## a 3-atom Mg cluster on α-cristobalite SiO2(101) with 4.9 F per nm², unreacted with the surface
rev-vdW-DF2 results
remark: the same calculation in r2SCAN+rVV10 missed its lab check; the flat form isn't level
energy change on going from the flat-lying to the heaped or upright form: 0.07 eV

## 5-atom gold nucleus on the surface of monolayer MoTe₂, not reacted with the substrate
r²SCAN+rVV10 results
remark: this method missed its lab check; the program warned about an electronic state; the flat form isn't level
energy change on going from the flat-lying to the heaped or upright form: 0.09 eV

## Zn_4 on O-terminated TiN(111), O filling every site of the next N layer, not reacted with the substrate
DFT (PBEsol) results
remark: the same calculation in r2SCAN+rVV10 missed its lab check; a larger cell may hold a lower, longer shape; an idealized termination
energy change on going from the flat-lying to the heaped or upright form: 0.57 eV

## Fe4/MoS₂ monolayer, freestanding, with 1 in 16 top S atoms vacant, not reacted with the substrate
r²SCAN+rVV10 in VASP results
remark: this method missed its lab check; rests on an intact structure that is metastable against reacting with the surface; the flat form isn't level
energy change on going from the flat-lying to the heaped or upright form: -0.34 eV